## In3GaSb2As2 (P-4m2)
PBE+D3 results
formation energy per atom: -0.18 eV per atom

## hexagonal NaLiS2 (P6_3/mmc)
DFT-LDA results
formation energy per atom: -1.03 eV per atom

## alpha-GaPO4 (P3121)
GGA-PBEsol results
remark: doubtful: it includes the strain energy of another functional's geometry
formation energy per atom: -2.04 eV per atom
measured: formation enthalpy -1413 kJ/mol (trigonal)

## BaLaAlO4 (I4mm)
r²SCAN results
formation energy per atom: -3.40 eV per atom

## monoclinic Li2VScO4 (P2/m)
GGA-PBEsol results
remark: doubtful: it includes the strain energy of another functional's geometry
formation energy per atom: -2.76 eV per atom

## tetragonal Cu4SnAs (P4mm)
GGA-PBEsol results
formation energy per atom: 0.01 eV per atom

## trigonal MgZn2O3 (P3m1), P3m1 configuration, 17% heteroatomic pairs
MACE-MPA-0 (machine-learned potential) results
formation energy per atom: -1.97 eV per atom

## trigonal Pb2In2Se5 (P-3m1)
rev-vdW-DF2 results
formation energy per atom: -0.50 eV per atom

## Ta4Al3Ru (Im-3m)
optB86b-vdW results
formation energy per atom: 0.03 eV per atom

## BaCaZr2O6 (Amm2)
GGA-PBEsol results
formation energy per atom: -3.33 eV per atom

## CoCuNiSn (F-43m)
PET-OMat-S (machine-learned potential) results
formation energy per atom: 0.07 eV per atom

## monoclinic MgCd2Zn2Se5 (C2/m)
MACE-MPA-0 (machine-learned potential) results
formation energy per atom: -0.59 eV per atom

## trigonal Zr2S3Te (P3m1)
r2SCAN+rVV10 results
formation energy per atom: -1.46 eV per atom

## rhombohedral Ta2MoCo9 (R3m)
WC results
remark: doubtful: it includes the strain energy of another functional's geometry
formation energy per atom: -0.21 eV per atom

## alpha-lead tin fluoride (P4/nmm)
r2SCAN+rVV10 results
formation energy per atom: -2.55 eV per atom

## orthorhombic Cd4MgTe5 (Imm2)
MACE-MPA-0 (machine-learned potential) results
formation energy per atom: -0.57 eV per atom

## monoclinic PbGeSi2O8 (C2)
GGA-PBEsol results
formation energy per atom: -1.99 eV per atom

## tetragonal Cu2GaAlTe4 (I-4)
GGA-PBEsol results
formation energy per atom: -0.27 eV per atom

## cubic Zn3S4 (Fd-3m)
GGA-PBE results
formation energy per atom: -0.30 eV per atom

## tetragonal tungsten trisulfide (WS3) (P4/ncc)
revTPSS results
formation energy per atom: -0.21 eV per atom

## tetragonal Li2La2Si3O10 (I4/mmm)
r²SCAN results
formation energy per atom: -2.96 eV per atom

## trigonal Cu3In2GaO6 (P-3m1)
GGA-PBEsol results
formation energy per atom: -1.22 eV per atom

## orthorhombic Ti2SiGe (Pmmm)
GGA-PBE results
formation energy per atom: -0.48 eV per atom

## cubic cadmium chloride (CdCl2) (Fm-3m)
DFT-LDA results
formation energy per atom: -1.06 eV per atom
measured: CdCl2 (R-3m): formation enthalpy -391.5 kJ/mol (298 K)

## CoCuIn3 (P3m1)
GGA-PBE results
formation energy per atom: 0.01 eV per atom

## RbMgNdHg (F-43m)
GGA-PBEsol results
remark: not the ground state; doubtful: the cells may be in different spin or electronic states, so their differences needn't come from the stated change
formation energy per atom: 0.19 eV per atom

## Ta5Ti2C6Si (R3m)
optB88-vdW results
remark: doubtful: it includes the strain energy of another functional's geometry
formation energy per atom: -0.70 eV per atom

## tetragonal Ni4CuSn5 (P4/m)
vdW-DF results
formation energy per atom: 0.25 eV per atom

## hexagonal MoTiSi2 (P-6m2)
GGA-PBE results
formation energy per atom: -0.37 eV per atom

## rhombohedral Al2Se2Te (R3m)
r2SCAN+D3(BJ) results
remark: doubtful: it includes the strain energy of another functional's geometry
formation energy per atom: -0.70 eV per atom

## cubic NaCaNbBiO6 (F-43m)
r²SCAN results
formation energy per atom: -2.21 eV per atom

## monoclinic Ge2Si3O10 (C2)
r²SCAN results
formation energy per atom: -2.49 eV per atom